First-principles data

- PdCo (100) [C2/m], slab thickness = 17.4 Å: PBE workfunction 4.9 eV
- Ag2CuAl [Cm], (010) surface, 7.4 Å film: LDA workfunction 4.3 eV
- ThCr2Si2-type Co2BaAs2 (101), slab thickness = 11.4 Å: LDA workfunction 3.9 eV
- WGeSi, (010) thin film, approximately 8 Å in thickness, {001}-oriented with respect to the parent tetragonal axes: LDA workfunction 4.5 eV
- Hg2Th (11-20) [P6_3/mmc], slab thickness = 4.8 Å: r²SCAN workfunction 4.0 eV
- BiPd2Sb (11-20) [P-6m2], slab thickness = 4.2 Å: r²SCAN+rVV10 workfunction 4.1 eV
- Sn2CuAu (010) [Pnnm], slab thickness = 3.6 Å: rev-vdW-DF2 workfunction 4.4 eV
- VSc2N3, (10-10) thin film, ~8 Å thick ({211} of the parent cubic lattice), outermost Sc replaced by Lu: PBE workfunction 3.4 eV
- θ-Al2Cu [I4/mcm], (100) surface, 12.2 Å film: r²SCAN workfunction 4.5 eV
- WSTe [P6_3mc], isolated sheet, 3 layers thick: LDA (remark: doubtful) workfunction 3.4 eV
- YAg2 [I4/mmm], (100) surface, 3.6 Å film: PW91 workfunction 3.4 eV
- PtAu, (110) thin film, thickness: approx. 8 Å: LDA workfunction 5.8 eV